Calculated properties

Formula, Symmetry, Case, Theory, Remark, Result, expt.
beta-Bi2O3, -, -, r2SCANh, -, computed energy gap 2.8 eV, "band gap = 2.58 eV (β, indirect)"
GdWO4Br, P-1, -, r2SCAN+U, -, V/N 18 Å^3/atom, -
Hg2CdSe3, Imm2, "temperature: 300, grain: 20", DFT (r2SCAN), without scattering by electrons, "lattice contribution to the thermal conductivity at 300 K, maximized over direction (Boltzmann equation, r2SCAN functional) 0.70 W/mK; isotopically pure average lattice thermal conductivity at 300 K (r2SCAN, BTE) 0.61 W/mK; κph,a (300 K, r2SCAN BTE) 0.54 W/mK; lattice thermal conductivity along the b axis at 300 K (BTE, r2SCAN) 0.70 W/mK; κL along c at 300 K (r2SCAN-BTE) 0.57 W/mK", -
LiAg3O4, #2, -, DFT (r2SCAN), -, magnetization M 0.0 Bohr magnetons per atom, -
LaAuO3, P21/c, -, DFT (r2SCAN), -, magnetization M 0.0 Bohr magnetons per atom, -
Ac5Pd2O12, C2/m, -, DFT (r2SCAN), -, V/N 17 Å^3/atom, -
Mn3SnC, Pm-3m, -, DFT (r2SCAN), -, V/N 14 Å^3/atom, -
ordered CuGa0.5Al0.5Se0.5S1.5, #1, -, Boltzmann equation in r2SCAN, -, "wave-like tunneling fraction of the lattice thermal conductivity at 300 K from the Boltzmann transport equation with r2SCAN 1.46 %; ratio of largest to smallest principal lattice thermal conductivity at 300 K from the phonon Boltzmann equation at the r²SCAN level 1.11; 300 K lattice thermal conductivity (LTC) in the lowest-κ direction from r2SCAN Boltzmann transport calculations 6.88 W/mK; mean relative phonon linewidth at 300 K (BTE, r2SCAN) 2.76 %; BTE-calculated mean phonon thermal conductivity κph at 300 K using the r²SCAN functional 7.25 W/mK", -
ThCd3, P63/mmc, -, DFT (r2SCAN), -, shear modulus μ 19 GPa; Young's modulus 53 GPa, -
MnP-type RhGe, -, -, linear response in r2SCAN, -, electron-phonon coupling constant 0.63, -
half-Heusler ScNiSb, -, -, strained cells' stresses (r2SCAN), -, AMSET input longitudinal modulus 212 GPa, -
Mg2SnGeN4, Pc, -, DFT (r2SCAN), -, magnetization M 0.0 Bohr magnetons per atom, -
SrMo5O8, #14, -, DFT (r2SCAN), -, shear modulus μ 96 GPa; Young's modulus 245 GPa, -
MgIn2SnAs4, I-42m, -, r2SCAN+rVV10, -, ΔHf -0.4 eV per atom, -
γ′-Ni3Al, Pm-3m, no spin, DFT (r2SCAN), -, V/N 11 Å^3/atom, -
Cu2ZnSiTeS3, #8, -, DFT (r2SCAN), -, shear modulus μ 34 GPa; Young's modulus 90 GPa, -
CuMnO2, C2/m, -, hybrid DFT (HSE06), -, computed smallest direct gap 2.49 eV, -
Tm4NiTl, F-43m, -, "Meep, on r2SCAN", -, polarization extinction ratio (PER) of the wire grid at 365 nm 23.9 dB; wire-grid transmission for the passed polarisation at 365 nm 66 %, -
CdAlSbTe, #160, -, "PBEsol, with the gap widened to HSE06's", -, ion-clamped dielectric constant (Eg increased to the HSE06 value) 9.0; total (electronic + ionic) dielectric constant with the gap shifted to that of HSE06 11.4, -
CaGe3, #139, -, DFT (r2SCAN), -, ΔHf -0.3 eV per atom, -
Zr4GeTe5, C2/m, -, "the bands' velocities (r2SCAN, with PBEsol's spin-orbit correction)", -, "unscreened free-carrier plasma energy (r2SCAN meta-GGA, any SOC correction included) 2.59 eV", -
chalcopyrite AgAlTe2, -, -, Boltzmann equation in r2SCAN+rVV10, -, "wave-like tunneling fraction of the lattice thermal conductivity at 300 K from the Boltzmann transport equation with r2SCAN 6.00 %; κL,max/κL,min (r2SCAN+vdW, 300 K) 1.11; κ_lat along the lowest-conductivity axis (T = 300 K, r2SCAN+rVV10) 1.43 W/mK; mean fractional phonon linewidth ⟨Γ/ω⟩ at T = 300 K from vdW-corrected r²SCAN 2.7 %; BTE-calculated mean phonon thermal conductivity κph at 300 K using the r²SCAN functional 1.53 W/mK", -
NaTl2MoF6, Fm-3m, -, r2SCAN+U, -, ΔHf -2.6 eV per atom, -
GdYCo4B4, #123, -, DFT (r2SCAN), -, incompressibility 153 GPa, -